hcp nickel [P63/mmc]; LDA; net magnetic moment μ 0.60 μB per atom [lab value: Ni (Fm-3m): saturation moment per atom 0.6 μB (bulk)]
DyLuZn17 [R3m]; PET-OMat-S (machine-learned potential); bulk modulus B 79 GPa
Ca4BiSbO [I4mm]; SevenNet-0+D3(BJ) (machine-learned potential); mean atomic volume 25.3 Å3/atom
GaAl3B2AsP5 [Cm]; WC; calculated band gap 0.69 eV
(001)-oriented CoNi2Si6 surface [Immm], 11.4 Å thick film; PBE; DOS within ~0.2 eV of EF 0.231 states/eV per atom
hR6-calcium disilicide; r2SCAN+D3(BJ); DOS within ~0.4 eV of EF 0.147 states/eV per atom
SnGeSb2Se2Te3 [Cm], Pb-for-Sb substitution (next to 2 Se and 4 Te), x_Pb = 12.5%; PBEsol; lattice parameter a 13.36 Å; unit-cell edge length b 5.907 Å; c-axis length 9.282 Å; mean dopant–neighbour distance over the 6 closest atoms 3.048 Å; change in cell volume per atom 0.038 %
tetragonal iron(II) telluride; rev-vdW-DF2; lattice parameter a 3.618 Å; c-axis length 6.457 Å; ρ_calc 7.207 g/cm³; average nearest-neighbor distance ⟨dNN⟩ 2.567 Å; average spacing between neighboring layers 6.457 Å [lab value: a = 3.825, c = 6.291 Å (PbO structure), density 6.8 g/cm³]
ordered Mg0.5Zn0.5O [R-3m], neutral Zn vacancy, biaxially strained by -3% in the (0001) plane ({111} in cubic notation), cell of 28 atoms; HSE06; calculated widest gap in the density of states around EF 4.559 eV; calculated energy separation between the highest filled and lowest empty states 0.000 eV; largest single-site spin moment (m_max) 0.166 Bohr magnetons [lab value: Mg0.5Zn0.5O (alloy): band gap 4.5 eV (film, metastable solid solution)]
half-Heusler TiCoSb [F-43m], (110) surface, 6.2 Å film; r2SCAN; surface energy γ 1.94 J m⁻²
HfWO4 [P-1]; PBE; heat of formation -2.43 eV/atom
chalcopyrite MgSnP2; MACE-MPA-0 (machine-learned potential); mean atomic volume 25.2 Å3/atom
1T-chromium ditelluride; HSE06; largest single-site spin moment (m_max) 3.214 Bohr magnetons
(11-20)-oriented ordered In0.25Ga0.25Al0.5P surface [P3m1], 5.9 Å thick film; PBE; CBM depth below vacuum 4.38 eV
tetragonal YOCl [P4/nmm], (100) surface, 7.8 Å film; PBE; calculated band gap 4.43 eV
Al2TeSe [R3m], sheet, 3 layers; PET-MAD-S 1.6+D3(BJ) (machine-learned potential); energy of cleavage 0.25 J m⁻²
(001)-oriented K2NiF4-type barium orthostannate surface, 19.9 Å thick film; PBE; CBM depth below vacuum 1.12 eV
ZrTiSi4 [C2/m], (001) surface, 7.2 Å film; r2SCAN; DOS within ~0.2 eV of EF 0.384 states/eV per atom
Al4GeO8 [C2/m]; r2SCAN+D3(BJ); calculated widest gap in the density of states around EF 4.768 eV; calculated energy separation between the highest filled and lowest empty states 4.768 eV
HfSnS2Se2 [Pm]; PBE+D3(BJ); heat of formation -0.93 eV/atom
InGaN2 [P3m1]; PBEsol; mean atomic volume 13.3 Å3/atom
Be3MgO4 [I-42m], Cu substituting for Mg, 1 in 8; PBE; total spin moment per cell 1 Bohr magnetons; largest single-site spin moment (m_max) 0.574 Bohr magnetons
WSSe [P-3m1], 2D slab, 4-layer slab; PBE+D3(BJ); CBM depth below vacuum 4.93 eV
Ag2NiSn [P4/nmm]; SevenNet-0 (machine-learned potential) (remark: doubtful: it relaxed to a cell whose proportions differ from the given one's by over 8%); G_Hill 12.63 GPa; E_Hill 36.25 GPa; elastic tensor component C11 120.2 GPa; elastic tensor component C12 89.26 GPa; elastic tensor component C13 83.03 GPa; elastic tensor component C33 98.50 GPa
TiGeSi, (001) slab, film thickness ~9 Å, plane indexed on the ordered lattice; PBEsol; work function Φ 3.88 eV
TaNb2C3 [I4/mmm], neutral C on the Nb site, 30-atom supercell; r2SCAN; DOS within ~0.4 eV of EF 0.272 states/eV per atom
(100)-oriented RuCuAg surface [I4mm], 5.2 Å thick film; PBEsol; average nearest-neighbor distance ⟨dNN⟩ 2.432 Å; film thickness t from the outermost nuclear positions 3.808 Å; min. internuclear distance 2.270 Å
PbSn2O3 [P21/m], 2D slab, layer number N = 1; LDA (remark: doubtful: it includes the strain energy of another functional's geometry); heat of formation -1.36 eV/atom
Nb2CN [Imm2]; MACE-MPA-0 (machine-learned potential); mean atomic volume 11.3 Å3/atom
(11-20)-oriented Ni3Ge2 surface [P-6m2], 5.8 Å thick film; PBEsol; DOS within ~0.2 eV of EF 0.617 states/eV per atom
TiSi [P63/mmc], (10-10) surface, 5.9 Å film; r2SCAN (remark: doubtful); DOS within ~0.2 eV of EF 0.338 states/eV per atom
ordered Sn0.2Ge0.8 [I-4m2], Sb-for-Ge substitution (site 2 of 5), x_Sb = 12.5%; vdW-DF2; DOS within ~0.4 eV of EF 0.241 states/eV per atom